* hydroxylated α-cristobalite SiO2(101) with 4.9 single silanols per nm², reaction O-VCl3* + NH3 → O-VCl2(NH2)* + HCl (co-reactant's ligand exchange; following O-H* + VCl4 → O-VCl3* + HCl; the grafted V is bonded to one O and one OH of the surface), 1.63 nm² supercell: transition-state theory on HSE06-D3(BJ)//r2SCAN+rVV10 (remark: r2SCAN+rVV10 missed its lab check on barriers; a lower path may exist; the products lie above the transition state) log10 of the number of barrier crossings per second per free site from the gas at 1 Torr, 400 °C -0.4, base-10 logarithm of the rate constant (s⁻¹) at 100 °C, with the adsorbed state as the initial state -9.0, base-10 logarithm of the rate constant (s⁻¹) at 200 °C, with the adsorbed state as the initial state -4.5, base-10 logarithm of the rate constant (s⁻¹) at 300 °C, with the adsorbed state as the initial state -1.6, base-10 logarithm of the rate constant (s⁻¹) at 400 °C, with the adsorbed state as the initial state 0.4
* H-terminated Ge(110) (one H per surface Ge atom), etch step (*Ge)(*GeH)2Ge(CH3) + HCl(g) → (*Ge)(*GeH)GeCl(CH3) + *GeH2 (HCl breaking the Ge-Ge chain bond), cell area 1.36 nm²: transition-state theory on RPBE//r2SCAN+rVV10 (remark: r2SCAN+rVV10 missed its lab check on barriers; a lower path may exist) decadic logarithm of the barrier-crossing frequency per vacant site in s⁻¹ from the gas at 1 Torr and 25 °C -30.6, decadic logarithm of the barrier-crossing frequency per vacant site in s⁻¹ from the gas at 1 Torr and 250 °C -15.9, decadic logarithm of the barrier-crossing frequency per vacant site in s⁻¹ from the gas at 1 Torr and 600 °C -8.0
* Si(100)-(2×1):Br with one Br per dimer atom, etch step (*Si)2(*SiBr)SiBr + MeOH(g) → (*Si)2(*SiBr)Si(OCH3) + HBr(g) (MeOH replacing Br), cell area 1.18 nm²: transition-state theory on RPBE//r2SCAN+rVV10 (remark: r2SCAN+rVV10 missed its lab check on barriers) decadic logarithm of the barrier-crossing frequency per vacant site in s⁻¹ from the gas at 1 Torr and 25 °C -30.9, decadic logarithm of the barrier-crossing frequency per vacant site in s⁻¹ from the gas at 1 Torr and 250 °C -17.4, decadic logarithm of the barrier-crossing frequency per vacant site in s⁻¹ from the gas at 1 Torr and 600 °C -10.1
* β-Si3N4(0001) terminated with 6.0 NH2 and 6.0 NH groups per nm², reaction N-SiH(NH2)(NMe2)* + NH3 → N-SiH(NH2)2* + HNMe2 (co-reactant's ligand exchange; following N-H* + SiH(NMe2)3 → N-SiH(NMe2)2* + HNMe2 and then N-SiH(NMe2)2* + NH3 → N-SiH(NH2)(NMe2)* + HNMe2; the grafted Si is bonded to one NH of the surface), cell area 1.50 nm²: transition-state theory on rev-vdW-DF2//r2SCAN+rVV10 (remark: r2SCAN+rVV10 missed its lab check on barriers) log10 of the number of barrier crossings per second per free site from the gas at 1 Torr and 100 °C -11.6, log10 of the number of barrier crossings per second per free site from the gas at 1 Torr and 200 °C -8.8, log10 of the number of barrier crossings per second per free site from the gas at 1 Torr and 300 °C -7.0, log10 of the number of barrier crossings per second per free site from the gas at 1 Torr and 400 °C -5.6, log_10 k(100 °C) for barrier crossing by the adsorbed reactant (k in s⁻¹) -6.0, log_10 k(200 °C) for barrier crossing by the adsorbed reactant (k in s⁻¹) -2.4